DFT results

Cl–W pair (neutral atoms, isolated), lowest electronic state found, head-on collision, by centre-of-mass energy / scalar-relativistic LDA (remark: not checked against measurements; lacks spin-orbit coupling, which matters here) / distance of closest approach (at 1 eV) 1.670 Å / distance of closest approach (at 3 eV) 1.616 Å / distance of closest approach (at 10 eV) 1.490 Å / distance of closest approach (at 30 eV) 1.304 Å / distance of closest approach (at 100 eV) 1.053 Å